Computed values

Calculations on NpRuGa₂ (space group No. 11) with r2SCAN meta-GGA yield a mean atomic volume of 18.1 Å³ per atom. Calculations on the (010) surface of LaIrIn2 (space group Cmcm) with RPBE (remark: on (010), nearest to In) yield a dissociative chemisorption energy of H₂ with fragments on neighbouring sites at the RPBE level of -0.12 eV. With r2SCAN meta-GGA, we obtain for Cu₂ScO₄ (space group No. 15) an enthalpy of formation of -1.82 eV/atom. With r2SCAN meta-GGA, we obtain for Ca₉Si₅ (space group No. 176) a modulus of rigidity of 27 GPa and a Young's modulus of 66 GPa. Calculations on NaTlTi₄(PO₄)₆ (space group No. 148) with HSE06 hybrid DFT yield a mean atomic volume of 12.9 Å³ per atom. With r2SCAN meta-GGA, we obtain for the (101̄1) surface of HfRuP (space group No. 189) a surface energy γ of 2.06 J m⁻². With GGA-PBEsol, we obtain for Cr47SiC48 (space group P-62m) a D_calc of 6.54 g/cm^3, an energy relative to competing phases of 76 meV/atom and a total density of states (TDOS) at EF of 0.37 per eV per atom. With r2SCAN+rVV10, we obtain for Ge2Te3 (space group P-31m) a mean atomic volume of 29.5 Å³ per atom. Calculations on Y-CsSnI₃ with HSE06+D3 yield a net magnetization of 0.00 μB/atom. With r2SCAN+U, we obtain for NbV₃O₈ (space group No. 8) a mean atomic volume of 12.2 Å³ per atom. With GGA-PBEsol, we obtain for the (101̄) surface of La₆As₅Te (space group No. 12) a surface energy γ of 0.63 J m⁻². With r2SCAN+rVV10, we obtain for the (011) surface of La5Sb4I (space group Immm) a surface energy γ of 0.73 J m⁻².